Task: estimate the rev-vdW-DF2//r2SCAN+rVV10 result for the reaction Ru(CO)3(dmbd·H)* + H2 → RuH(CO)3(dmbd·H)* + H* (with that H on an atom that held the fragment) on TiN(111), with a full layer of O in the places of the next N, and H on one O in three, carrying the product of O-H* + Ru(dmbd)(CO)3 → O-Ru(CO)3(dmbd·H)* (0.93 nm² surface unit cell) (remark: not checked against measurements; includes a rearrangement of the surface).
Answer: E_TS − E_IS, with the adsorbed state as initial state (IS) 0.26 eV